DFT results

LAK ΔSCF on r2SCAN geometries gives a Zn atom (with a share of the trapped electrons; neighbours O at 2.02, 2.03 and 2.07 Å; nearest metal Ga at 2.63 Å; 1.59 Å from the defect) at an O vacancy holding one H (charge -1; as H on metal; the missing O was bonded to 1 Ga and 2 Zn; nearest metals Zn at 1.3 Å, Zn at 1.6 Å, Ga at 1.7 Å, In at 3.1 Å and Zn at 3.5 Å) in amorphous InGaZnO4 of low density (5.24 g/cm³) (remark: not checked against measurements; a learned potential made the glass; metals trap two of the electrons, and in HSE06 such forms are almost never as stable as charge +1; without the cell's charged background, about 0.2 eV higher per unit of positive charge) a XPS chemical shift ΔE<sub>b</sub> of the Zn 2p level relative to its mean in the defect-free film of -0.03 eV.